Simulation summary

r2SCAN run on HfTa5Mo4 in P4/mmm, (101) surface, 12.6 Å film finished: average nearest-neighbor distance ⟨dNN⟩ = 2.702 Å, slab thickness between the outermost nuclei = 11.78 Å, minimum distance between any two atoms = 2.526 Å
HISS run on Sc2InSe(11-20) surface in #166, 5.4-Å-thick slab (remark: doubtful: it includes the strain energy of another functional's geometry) finished: surface energy σ = 1.08 J m-2
EV93 run on Y2VAsO8 in I-4m2, (100) surface, 10.6 Å film finished: IP = 6.83 eV
HSE06 run on Na2Li2MgZnTe4 in #8 finished: E_f = -1.01 eV/atom
PET-OMat-S (machine-learned potential) run on Sr2Si3 in Cmcm finished: mean atomic volume = 24.8 Å³/atom
PBEsol run on Na2CdGeO4(100) surface in #82, 10.3-Å-thick slab finished: surface energy σ = 0.84 J m-2
HSEsol run on Ag4Cu3(110) surface in #12, 10.9-Å-thick slab finished: work function = 4.26 eV
r2SCAN+rVV10 run on CrRh2Se4 in #2, point defect Ir_Rh, on 1 of 8 sublattice sites finished: density of states within about 0.4 eV of the Fermi energy = 0.343 states/eV per atom, total magnetization of the cell = 0.045 μ_B, largest on-site spin moment = 3.373 μ_B
r2SCAN run on FePd2Au in #123 (remark: doubtful: it relaxed to a cell whose proportions differ from the given one's by over 8%) finished: density of states within about 0.2 eV of the Fermi energy = 0.426 states/eV per atom, average vF = 5.673 10⁵ m/s, spin polarization near the Fermi level = -46.96 %, VRH shear modulus G = 45.84 GPa, polycrystalline Young's modulus (Hill) = 126.1 GPa, elastic constant C11 = 216.7 GPa
TASK run on AgAlO2(110) surface in #122, 7.0-Å-thick slab finished: calculated band gap = 2.54 eV; vs experimental value: bulk AgAlO2 (β, cristobalite type): band gap = 2.95 eV
PBEsol run on CaAl2B2O7 in #155, point defect Zn_Al, on 1 of 8 sublattice sites finished: total magnetization of the cell = 1 μ_B, largest on-site spin moment = 0.348 μ_B
SevenNet-0 (machine-learned potential) run on Mg2TiPd9 in #123, point defect Sc_Ti, on 1 of 4 sublattice sites finished: energy of substitution = -0.62 eV
PBEsol run on Sr2CuO3 in #71 finished: E_f = -2.19 eV/atom
LDA run on CsCdAs(100) surface in #129, 11.5-Å-thick slab finished: IP = 2.84 eV
optB88-vdW run on L1₂-ordered Pt3Ag(311) surface, 5.9-Å-thick slab finished: work function = 5.11 eV
v2-sregTM run on Ni2B in #140, point defect Al_B, 6.25% Al doping finished: density of states within about 0.4 eV of the Fermi energy = 0.664 states/eV per atom